With GGA-PBEsol, we obtain for cubic boron nitride ((111) in-plane biaxial strain of -1%) a directionally averaged hole effective mass (harmonic mean) of 0.532 m₀, an arithmetic mean of the Voigt and Reuss shear moduli of 400.9 GPa, a Young's modulus (Voigt–Reuss–Hill average) of 908.2 GPa, an E(ε) − E(0) of 4.073 meV/atom and a half-trace of the in-plane stress tensor (compression negative) of -11.12 GPa. When unstrained BN (cubic, F-43m) is measured, the shear modulus is 409 GPa and the Young's modulus is 847 GPa.
Calculations on NaN3 (R-3m) with PBEsol+D3(BJ) yield a directionally averaged hole effective mass (harmonic mean) of 2.295 m₀.
With GGA-PBEsol, we obtain for MgZnTe2 (P-4m2) ((001) in-plane biaxial strain of +1%) a directionally averaged hole effective mass (harmonic mean) of 0.279 m₀, an E(ε) − E(0) of 0.883 meV/atom and a half-trace of the in-plane stress tensor (compression negative) of 0.474 GPa.
Calculations on antifluorite rubidium selenide (at 0.5 gigapascals) with PBEsol+D3+SOC yield a directionally averaged hole effective mass (harmonic mean) of 2.348 m₀.
With PW91, we obtain for InAlSb2 (P3m1) a directionally averaged hole effective mass (harmonic mean) of 0.086 m₀.
With GGA-PBEsol, we obtain for ScAlN2 (P3m1) (-4.5% equibiaxial strain in (0001), other strain components zero) a directionally averaged hole effective mass (harmonic mean) of 2.179 m₀, an E(ε) − E(0) of 67.98 meV/atom and a half-trace of the in-plane stress tensor (compression negative) of -21.42 GPa.
Calculations on Sc2GaN3 (I4/mmm) (-1.5% axial strain in the [001] direction) with mBJ yield a directionally averaged hole effective mass (harmonic mean) of 0.428 m₀.
With GLLB-SC, we obtain for TiSiC2 (R3m) (remark: doubtful) a directionally averaged hole effective mass (harmonic mean) of 1.401 m₀.
With LDA, we obtain for AlBNP (P3m1) (+1% axial strain in the [11-20] direction) a directionally averaged hole effective mass (harmonic mean) of 0.404 m₀, an E(ε) − E(0) of 1.220 meV/atom and a longitudinal stress in uniaxial tension (+) or compression (−) of 3.433 GPa.
Calculations on GaBP2 (P-4m2) with GGA-PBE yield a directionally averaged hole effective mass (harmonic mean) of 0.243 m₀.
Calculations on Ga2AlAs3 (I-4m2) (under uniaxial strain of +2.25% in the [100] direction, other dimensions fixed) with r²SCAN yield a directionally averaged hole effective mass (harmonic mean) of 0.158 m₀, an E(ε) − E(0) of 5.092 meV/atom and a longitudinal stress in uniaxial tension (+) or compression (−) of 3.087 GPa.
Calculations on tetragonal lead titanate (P4mm) with GLLB-SC yield a directionally averaged hole effective mass (harmonic mean) of 0.597 m₀.
With r²SCAN, we obtain for PbZnS2 (P-4m2) a directionally averaged hole effective mass (harmonic mean) of 0.609 m₀.
With r²SCAN, we obtain for cubic BAs (F-43m) (-2.4% biaxial strain in the (111) plane) a directionally averaged hole effective mass (harmonic mean) of 0.227 m₀, an E(ε) − E(0) of 20.18 meV/atom and a half-trace of the in-plane stress tensor (compression negative) of -10.21 GPa.
Calculations on BPSe4 (I-4) with GGA-PBE yield a directionally averaged hole effective mass (harmonic mean) of 0.427 m₀.
With GGA-PBEsol, we obtain for RbK3F4 (Pm-3m) (remark: doubtful) a directionally averaged hole effective mass (harmonic mean) of 2.164 m₀.